Relaxed structures from a DFT study of P on In's site near the interface of Al2O3 on In-terminated InP(001)

They can include metastable forms and reference structures, such as a clean host or a free molecule. Learned potentials proposed many of the starting structures, and made any amorphous part.

A periodic cell (Al116H4In111O196P97), relaxed in HSE06:
524
Lattice="11.8136 11.8136 0 -11.8136 11.8136 0 0.3338 0.4991 31.6408" pbc="T T T"
In -5.394 5.7 0.012
In -5.388 17.519 0.021
O -3.959 10.81 0.107
O 7.831 10.78 0.121
In -11.311 11.94 0.075
In 0.506 11.941 0.075
In -2.844 3.052 0.155
In 2.741 3.316 0.242
In -0.329 6.303 0.176
In -2.844 14.866 0.152
In 2.735 15.124 0.241
In -0.34 18.112 0.178
In -5.757 11.831 0.434
In 6.045 11.821 0.449
In -2.909 9.21 0.895
In 8.895 9.195 0.916
In -8.896 9.081 0.977
In 2.924 9.085 0.985
P 4.514 4.74 1.583
P 4.505 16.549 1.569
P -1.532 4.64 1.702
P -4.411 13.577 1.704
P 7.403 13.568 1.704
P -1.544 16.452 1.708
P 1.529 1.707 1.825
P 7.306 7.447 1.815
P -4.507 7.464 1.772
P 1.531 13.512 1.831
P 1.347 19.223 1.846
P 1.353 7.418 1.858
P -1.189 10.757 1.858
P 10.618 10.751 1.857
P -7.284 10.621 2.04
P 4.517 10.624 2.075
In 5.881 15.06 3.149
In 0.002 3.195 3.196
In 3.056 6.074 3.232
In -2.87 12.095 3.194
In 8.957 12.105 3.205
In 0.001 15.008 3.184
In -5.917 15.069 3.162
In 3.046 17.877 3.221
In -2.979 6.072 3.255
In 0.029 9.11 3.327
In -2.977 17.862 3.301
In 0.024 20.908 3.318
In -5.856 8.967 3.353
In 5.961 8.977 3.385
In -8.857 12.13 3.382
In 2.928 12.127 3.425
P -1.456 1.766 4.747
P -4.446 4.62 4.736
P 1.539 4.624 4.703
P -1.46 7.562 4.711
P -4.333 10.549 4.665
P 7.489 10.563 4.692
P -7.299 13.585 4.741
P -1.465 13.575 4.733
P 1.528 16.429 4.692
P -1.464 19.379 4.732
P -7.407 7.573 4.78
P 4.408 7.576 4.811
P -10.284 10.551 4.788
P 4.512 13.581 4.756
P -4.431 16.39 4.807
P 1.477 10.567 4.863
In -5.848 12.009 6.147
In 0.018 0.247 6.193
In -2.94 3.194 6.227
In 3.002 3.188 6.227
In -5.889 6.103 6.22
In 0.065 6.127 6.178
In 5.943 6.114 6.248
In -2.912 9.061 6.179
In 8.917 9.084 6.207
In 5.987 12.037 6.176
In 2.979 14.995 6.231
In 0.056 17.919 6.185
In -8.838 9.082 6.261
In 2.985 9.102 6.29
In -0.023 12.132 6.26
In -2.872 14.973 6.293
P 1.514 1.707 7.679
P 4.497 4.623 7.727
P -1.426 4.667 7.671
P -4.404 7.603 7.663
P 1.466 7.638 7.718
P 7.425 7.624 7.686
P -7.335 10.572 7.672
P 4.502 10.589 7.692
P 10.381 10.569 7.682
P 7.427 13.509 7.701
P 1.5 13.551 7.727
P -1.398 16.469 7.722
P 4.454 16.464 7.706
P 1.498 19.407 7.697
P -1.602 10.643 7.76
P -4.316 13.34 7.768
P -3.669 11.275 8.393
In -2.912 6.142 9.129
In -5.885 9.071 9.145
In -8.825 12.036 9.14
In -2.895 17.964 9.149
In 0.038 3.184 9.154
In 2.996 6.142 9.164
In 0.001 9.143 9.223
In 5.957 9.099 9.171
In 8.912 12.037 9.168
In 2.994 12.052 9.156
In -5.81 14.973 9.227
In 5.945 14.994 9.167
In 2.982 17.94 9.167
In 0.029 20.901 9.162
In -0.016 14.945 9.285
P -4.301 10.647 10.459
P -1.563 13.384 10.505
P -1.419 1.701 10.641
P -4.376 4.677 10.62
P 1.5 4.684 10.628
P -1.432 7.594 10.636
P 4.487 7.6 10.638
P 7.438 10.565 10.648
P -7.362 13.532 10.623
P 4.462 13.536 10.642
P 4.479 19.402 10.636
P 1.502 22.392 10.627
P 1.491 10.62 10.654
P -4.333 16.483 10.652
P 1.505 16.502 10.65
P -1.422 19.423 10.653
In 2.956 9.076 12.05
In -5.764 12.157 12.042
In -2.755 14.981 12.032
In -2.885 3.213 12.084
In 2.981 3.219 12.087
In 0.051 6.144 12.148
In 5.993 6.14 12.126
In -5.818 6.158 12.127
In -2.84 9.146 12.064
In 8.908 9.077 12.115
In 11.857 12.042 12.146
In 5.975 12.08 12.094
In -0.012 12.178 12.082
In 2.992 15.041 12.1
In 2.981 20.891 12.054
In 0.063 17.969 12.16
P -7.281 10.574 13.398
P 4.456 10.549 13.466
P -4.314 13.622 13.54
P 1.506 1.777 13.579
P -1.419 4.651 13.616
P 4.482 4.658 13.57
P -4.302 7.648 13.574
P 1.514 7.648 13.614
P 7.489 7.587 13.635
P -1.436 10.604 13.585
P 10.35 10.555 13.608
P 1.509 13.609 13.59
P 7.456 13.581 13.557
P -1.404 16.477 13.627
P 4.501 16.484 13.578
P 1.535 19.476 13.625
In -5.816 9.191 14.938
In -8.737 12.064 14.869
In 3.027 12.068 14.901
In 2.999 6.12 15.032
In 5.977 9.17 14.951
In -2.906 12.114 15.04
In 8.904 12.103 15.049
In -5.857 14.997 15.049
In 3.013 17.94 15.039
In -2.856 6.117 15.13
In -0.05 9.063 15.09
In 5.949 14.998 15.065
In -0.035 20.863 15.112
In 0.026 3.198 15.156
In 0.039 15.03 15.158
In -2.852 17.898 15.158
P 1.437 22.575 16.348
P 4.599 7.587 16.428
P 1.405 10.755 16.37
P -7.16 13.293 16.436
P 4.645 13.289 16.442
P 4.62 19.418 16.416
P -4.54 10.781 16.454
P 7.264 10.77 16.453
P 1.562 4.697 16.58
P -1.417 13.479 16.624
P 10.395 13.466 16.628
P -4.384 16.4 16.623
P 7.44 16.416 16.607
P 1.575 16.522 16.59
P -1.317 7.472 16.708
P -1.314 19.279 16.724
In 2.95 9.114 17.432
In 2.965 20.931 17.433
In -3.01 9.122 17.52
In 8.8 9.115 17.519
In -8.772 14.742 17.644
In 3.042 14.744 17.65
In -5.497 6.438 17.952
In 6.309 6.433 17.954
In -2.992 14.791 18.146
In 8.822 14.794 18.14
In 0.316 0.449 18.15
In 0.297 12.272 18.157
O 1.48 7.948 18.358
O 1.49 19.767 18.353
In 0.477 6.16 18.452
In -5.774 12.157 18.454
In 6.035 12.159 18.453
In 0.481 17.979 18.454
O -4.523 8.109 18.586
O 7.283 8.106 18.584
O 1.493 2.035 18.768
O 1.492 13.848 18.77
O -4.058 13.212 19.141
O 7.754 13.217 19.137
O -7.404 15.12 19.153
O 4.413 15.119 19.157
H -2.236 4.038 19.277
O -9.125 10.127 19.298
O 2.688 10.121 19.299
O -3.193 10.222 19.343
O 8.618 10.219 19.341
H -2.236 15.849 19.282
O 3.333 5.969 19.674
Al 1.309 8.993 19.745
O -7.503 12.482 19.75
O 3.338 17.784 19.675
Al 1.314 20.809 19.743
O -6.18 10.25 19.805
O 5.632 10.249 19.806
O 4.308 12.481 19.754
O 0.66 4.586 19.9
Al -4.681 9.286 19.911
Al 7.128 9.284 19.909
O 0.663 16.4 19.902
O 6.032 17.631 19.949
Al 4.557 4.808 20
O -0.391 9.344 20.01
Al 4.561 16.622 20.001
O -5.786 17.63 19.951
O -0.387 21.158 20.008
O -0.312 11.79 20.072
O 11.5 11.791 20.061
Al 1.092 2.911 20.233
Al 1.093 14.726 20.234
Al -1.729 10.643 20.321
Al 10.084 10.641 20.315
Al -7.844 10.833 20.319
Al 3.968 10.831 20.319
O -0.123 6.93 20.614
O -0.118 18.745 20.614
Al -7.463 14.033 20.741
Al 4.351 14.032 20.743
O -0.429 2.455 21.009
Al -3.882 13.224 20.954
Al 7.932 13.224 20.951
O -0.43 14.27 21.008
Al 3.039 6.783 21.149
O 2.238 8.31 21.099
O -5.594 13.982 21.121
O 6.221 13.982 21.122
Al 3.043 18.598 21.149
O 2.242 20.126 21.097
O 2.562 2.917 21.224
O 2.564 14.731 21.226
O -2.318 12.249 21.33
O 9.497 12.248 21.325
Al 0.392 5.482 21.388
O -4.689 8.216 21.373
O 7.124 8.215 21.372
Al 0.395 17.296 21.388
Al -5.652 6.698 21.526
Al 6.159 6.698 21.525
Al -0.873 8.325 21.496
Al -0.871 20.139 21.494
O -2.279 9.523 21.592
O -7.1 15.812 21.585
O 4.717 15.813 21.586
O -2.277 21.335 21.588
O -3.313 14.86 21.694
O 8.502 14.859 21.694
Al -0.472 12.596 21.785
Al 11.343 12.593 21.778
O -8.662 10.635 21.979
O 3.151 10.634 21.98
Al -1.588 3.239 22.136
O 2.057 5.626 22.131
O 4.498 6.884 22.133
O -4.541 11.951 22.139
O 7.275 11.953 22.139
Al -1.588 15.054 22.134
Al -5.153 15.472 22.121
Al 6.66 15.472 22.123
O 2.06 17.441 22.132
O 4.501 18.698 22.133
O -7.571 12.966 22.337
O 4.245 12.967 22.34
O -0.937 4.874 22.399
O -0.936 16.688 22.399
O -10.609 12.703 22.543
O 1.206 12.703 22.545
O -4.936 17.238 22.542
O 6.88 17.239 22.543
Al 3.019 4.058 22.589
O -1.984 7.372 22.63
Al 2.128 9.241 22.622
Al 3.021 15.873 22.589
O -1.983 19.186 22.629
Al 2.13 21.054 22.62
Al -3.377 8.552 22.672
O 0.31 9.033 22.682
Al -3.376 20.365 22.668
O 0.313 20.846 22.68
Al -5.896 12.872 22.808
Al 5.92 12.871 22.809
Al -2.895 11.508 23.005
Al 8.92 11.508 23.002
Al -8.994 12.121 22.99
Al 2.82 12.12 22.991
O -0.998 11.444 23.191
O 10.816 11.443 23.186
O -0.884 2.291 23.457
O -0.883 14.103 23.453
Al -1.618 6.008 23.65
O -5.353 14.473 23.567
O 6.463 14.471 23.568
Al -1.617 17.822 23.649
O 1.568 3.704 23.766
O 2.853 8.085 23.78
O -3.308 9.968 23.847
O 8.507 9.966 23.843
O 1.569 15.518 23.766
O 2.854 19.899 23.778
O 4.102 4.732 23.869
O 4.103 16.546 23.871
Al 0.98 2.02 23.951
Al 3.78 6.545 23.97
O -4.246 7.696 24.019
O 7.568 7.695 24.017
Al -0.078 10.204 23.972
Al 0.983 13.834 23.953
Al 3.78 18.359 23.971
Al -0.077 22.018 23.97
Al -4.64 6.006 24.243
O 1.752 10.31 24.228
O -3.032 12.908 24.16
O 8.784 12.904 24.163
Al -4.639 17.819 24.241
O 1.752 22.126 24.226
O -2.938 17 24.449
O -2.938 5.187 24.451
O -9.07 13.022 24.54
O 2.745 13.02 24.542
O -0.147 6.341 24.6
O -5.711 12.236 24.585
O 6.105 12.234 24.587
O -0.146 18.154 24.6
Al -4.534 13.538 24.794
Al 7.281 13.536 24.795
Al 1.133 5.086 24.866
O 5.272 6.832 24.861
Al 1.135 16.9 24.866
O 5.273 18.648 24.862
Al -1.582 13.455 25.113
Al 10.231 13.456 25.116
Al 2.363 8.951 25.244
Al 2.363 20.766 25.241
Al -3.676 8.952 25.285
Al 8.138 8.951 25.281
O 0.202 1.418 25.417
O 2.568 5.936 25.382
O -0.853 9.56 25.413
O 0.203 13.236 25.417
Al -6.832 16.365 25.39
Al 4.982 16.36 25.39
O -5.09 16.567 25.413
O 6.723 16.565 25.413
O 2.569 17.751 25.383
O -0.853 21.373 25.411
O -5.488 9.567 25.592
O 6.325 9.565 25.592
O -2.407 7.586 25.756
O -2.407 19.398 25.754
Al -3.36 4.128 25.907
Al -0.491 7.756 25.874
Al -3.359 15.943 25.906
Al -0.491 19.569 25.872
O -1.659 3.321 25.99
O -1.658 15.136 25.989
Al -6.439 8.16 26.052
Al 5.375 8.158 26.052
Al -5.77 11.245 26.062
Al 6.044 11.243 26.065
Al -8.168 13.205 26.06
Al 3.646 13.202 26.063
O -7.257 14.777 26.134
O 4.557 14.773 26.134
O -4.038 14.305 26.237
O 7.775 14.303 26.239
O 1.208 8.305 26.378
O 3.694 8.738 26.358
O 1.208 20.119 26.374
O 3.694 20.556 26.355
O 0.994 4.279 26.453
O -2.123 12.282 26.505
O 9.689 12.281 26.512
O 0.996 16.093 26.454
O -7.279 11.822 26.746
O 4.534 11.818 26.748
O -3.254 9.722 26.89
O 8.559 9.721 26.887
Al -1.578 10.518 26.883
Al 10.235 10.516 26.883
Al 0.71 0.974 27.002
O 4.459 5.322 27.013
Al 0.712 12.789 27.002
O 4.46 17.133 27.012
Al 2.578 5.083 27.139
Al 2.578 16.897 27.141
Al -0.441 3.591 27.25
O -0.755 6.536 27.207
Al -2.519 6.644 27.239
O 0.213 11.175 27.245
Al -0.441 15.406 27.248
O -0.754 18.352 27.207
Al -2.518 18.458 27.238
O 0.213 22.987 27.244
O -5.285 7.454 27.251
O 6.524 7.455 27.254
O -9.462 13.247 27.308
O 2.352 13.247 27.31
O -3.211 5.053 27.444
O -4.915 12.088 27.416
O 6.897 12.086 27.421
O -3.21 16.867 27.443
Al -3.429 13.109 27.599
Al 8.383 13.106 27.604
Al 2.568 8.082 27.745
Al 2.566 19.897 27.741
Al -7.043 15.459 27.892
Al 4.771 15.456 27.892
O -0.308 1.996 28.053
O 1.898 6.423 28.108
O -0.307 13.811 28.053
O 1.897 18.238 28.108
Al 7.639 8.863 28.248
Al 5.518 6.327 28.27
Al -4.171 8.862 28.251
Al 5.52 18.138 28.265
O 3.031 3.791 28.364
O -1.022 9.426 28.42
O 3.033 15.605 28.368
O -1.025 21.24 28.423
O 4.125 7.548 28.543
Al -6.46 12.181 28.535
Al 5.353 12.176 28.54
O 4.127 19.361 28.532
Al 0.247 6.134 28.562
O -5.731 9.678 28.644
O 6.079 9.681 28.645
O -6.965 13.895 28.633
O 4.849 13.891 28.632
O -5.695 16.443 28.644
O 6.12 16.439 28.642
Al 0.246 17.95 28.564
O -2.994 7.476 28.662
O -2.997 19.289 28.659
O -0.162 4.431 28.827
O 1.977 9.527 28.849
Al 0.385 10.368 28.774
O -3.295 14.502 28.754
O 8.526 14.502 28.753
O -0.164 16.247 28.826
O 1.975 21.341 28.845
Al 0.383 22.182 28.774
Al -8.784 13.739 28.936
Al 3.031 13.737 28.94
Al -3.97 16.076 28.914
Al 7.846 16.073 28.914
O -2.633 12.143 29.056
O 9.174 12.144 29.07
O -8.152 11.948 29.332
O 3.66 11.947 29.335
Al -1.173 13.036 29.424
Al 10.637 13.038 29.425
Al -6.663 8.548 29.566
Al 5.152 8.55 29.572
Al -1.819 8.401 29.674
O 8.465 9.548 29.749
Al -1.826 20.215 29.675
O -0.349 7.112 29.819
O -3.344 9.55 29.753
O -0.35 18.929 29.82
O -5.741 7.076 29.943
O -0.042 11.71 29.906
O -0.043 23.526 29.904
O 6.076 7.08 29.951
Al -8.811 10.503 29.957
Al 3.003 10.502 29.963
Al -3.806 11.207 29.987
Al 8.001 11.202 29.997
O -5.398 12.037 30.025
O 6.409 12.036 30.036
O 1.712 2.148 30.147
O 1.708 13.96 30.147
Al 0.547 3.492 30.183
Al 0.543 15.304 30.181
O -3.731 4.822 30.631
O -3.731 16.639 30.631
O -0.933 2.492 30.729
O -7.67 9.368 30.704
O 4.148 9.372 30.712
O -0.936 14.305 30.727
H 4.242 14.838 30.862
H -7.558 14.862 30.86
O 1.263 4.729 31.213
O 1.255 16.537 31.217
O -1.465 8.431 31.429
O -9.717 10.835 31.42
O 2.1 10.835 31.426
O -1.487 20.231 31.434
